DFT results

Compound, Space group, System, Functional, Remark, Result
sublimation Sn3(Me)6S3(s) → Sn3(Me)6S3(g), -, "crystal of discrete molecules, P43212, 4 f.u. per primitive cell", rev-vdW-DF2, this method missed its lab check on differences between like compounds; this functional's sublimation energies depend on the pseudopotentials, "sublimation energy at 0 K without ZPE 118.9 kJ mol⁻¹; subl. enthalpy (298 K, ΔE_static − 2RT approximation) 114.0 kJ mol⁻¹; intermolecular cohesive energy (molecules fixed in their crystal conformation) 145.0 kJ mol⁻¹; energy of the gas-phase optimised molecule relative to the isolated molecule in its crystal conformation -26.1 kJ mol⁻¹"
alpha-Al2O3, R-3c, "vacancy of Al next to interstitial H, charge -1, spin 1/2, about C1 symmetry, nucleus: O with 4 Al at 1.86 to 2.08 Å, 2.29 Å from the atom with the most spin", HSE06, -, ¹⁷O HFC principal value Aii (lowest in magnitude) -9.12 MHz; ¹⁷O principal hyperfine coupling constant (middle by magnitude) -9.32 MHz; ¹⁷O A-tensor eigenvalue of largest magnitude -84.7 MHz; A_iso^core(¹⁷O) 20.6 MHz
CH3F adsorbate on the silicon-terminated (112) face of tetragonal-phase WSi2, -, -, r2SCAN+rVV10//rev-vdW-DF2, the same calculation in rev-vdW-DF2 missed its lab check, "surface binding energy of the adsorbate, Eb (negative if bound) -0.23 eV; energy of formation from CH4(g), HF(g) and H2(g) 0.97 eV"
RuSi, Pm-3m, chlorine interstitial (Cl_i), RPBE, not checked against measurements; may not be converged with the cell's size, "formation energy above that of the most favorable Cl site, at the Ru-rich extreme where the formation energy of a native defect falls to zero 4.61 eV; formation energy above that of the most favorable Cl site, at the Si-rich extreme where the formation energy of a native defect falls to zero 4.34 eV; relative formation energy of Cl (most stable site = 0) at chemical potentials midway between the two limits 3.99 eV"
amorphous In-Ga-Zn oxide (In:Ga:Zn = 2:1:1), -, "36 In atoms, defect-free, quenched sample 7", r2SCAN with semicore states, "such values missed their lab check, which had only other elements; a learned potential made the glass", "average magnitude of the ¹¹⁵In quadrupole coupling constant C_Q over all In atoms 200 MHz; mean abs(C_Q) of ¹¹⁵In (3 sites, In–O CN = 4) 298 MHz; mean abs(C_Q) of ¹¹⁵In (17 sites, In–O CN = 5) 190 MHz; mean abs(C_Q) of ¹¹⁵In (16 sites, In–O CN = 6) 192 MHz"
ZnGaInO4, P2/m, "fluorine interstitial (F_i), cation-ordered cell, M = 2 μB at charge +1, M = 1 μB at charge 0, metastable structure in charge state 0", DD-r2SCAN, the same atoms are lower as another defect; from an extrapolated curve; such values missed their lab check, "lattice relaxation energy in charge state +1, starting from the relaxed structure of charge state 0 1.27 eV; Huang–Rhys S of the final charge state +1 after a vertical transition at the geometry of charge state 0 48"
clean Mo(110), -, "Ru atom (in C5H5Ru; bonded to 5 C, and to 4 Mo of the surface) of the adsorbed product of the step RuCp2 → Ru(C5H5)* + C5H5*, coverage 0.89 × 10¹⁴ cm⁻²", PBEsol ΔSCF on r2SCAN+rVV10 geometries, "its lab check passed, but had no case like this; its calibration, in a metal, may not carry over; the product may have lower forms; less sure for a transition metal in a compound", "Ru 3d5/2 BE (vs. EF, one-point calibration to experiment) 279.56 eV"
MoPt, Pmma, "r2SCAN structure, axes b < a < c", r2SCAN, -, ballistic conductance per unit area across the (001) plane 0.454 ×10¹⁵ S/m²; ballistic conductance per unit area across the (100) plane 0.750 ×10¹⁵ S/m²; ballistic conductance per unit area across the (010) plane 0.842 ×10¹⁵ S/m²; ballistic conductance per unit area across the (110) plane 0.897 ×10¹⁵ S/m²; ballistic conductance per unit area across the (101) plane 0.667 ×10¹⁵ S/m²; ballistic conductance per unit area across the (011) plane 0.804 ×10¹⁵ S/m²
amorphous Al2O3 between TaN(001) electrodes with 4.8 more O per nm², -, O atom (bonded to 2 Al at 1.74 to 1.79 Å and 1 Ta at 2.09 Å; 1.9 Å into the amorphous Al2O3 from the electrode's outer plane) in a stack, LAK ΔSCF on r2SCAN geometries, "atoms' shifts narrowly missed their lab check; one small model of the interface; the stack has a lower, rebuilt form; the shift's zero is unsure by a few tenths of an eV", O 1s binding energy shift relative to the average in amorphous Al2O3 at 3 to 5.5 Å from the metal -0.39 eV
"HfO2:(Al,F) in the polar Pca2₁ phase, 6.25% cation-site Al and 3.12% anion-site F", -, "0 GPa, Hf30Al2O62F2 quasirandom supercell, single configuration, single domain, 1-axis on the long axis, 3-axis on the polarization vector as defined from cubic fluorite", PBEsol, not checked against measurements, piezoelectric constant e33 -1.55 C/m²; piezoelectric constant e31 -2.17 C/m²; piezoelectric constant e32 -1.39 C/m²; piezoelectric constant e15 -0.78 C/m²; piezoelectric constant e24 0.66 C/m²
Al at the Rh(111)/TiN(111) coincidence interface with Ti-terminated TiN, -, "A = 1.00 nm² per solute, coincidence lattice of 16:13 surface meshes, azimuthal rotation 13.9°, TiN strained by -0.4% and -0.4%", RPBE, "the same calculation in r2SCAN missed its lab check; an idealized interface, with no sites tried inside the TiN; the conductor would break within itself first", "change in ideal work of separation per segregant atom, Rice-Wang thermodynamic model, segregant on the Rh fracture surface (negative if embrittling) -0.21 eV"
tetragonal (P42/nmc) ZrO2 with Fe on 18.8% of the cation sites and compensating vacancies on 4.69% of the O sites, -, "stress-free, one quasi-random Zr26Fe6O61 cell", r2SCAN+rVV10, "not checked against measurements; the tetragonal cell is distorted, and is tetragonal only on average; an electronic state is unsure", "pseudocubic short-axis length 5.053 Å; pseudocubic lattice parameter bpc, with apc ≤ bpc ≤ cpc 5.074 Å; maximum pseudocubic lattice parameter 5.144 Å"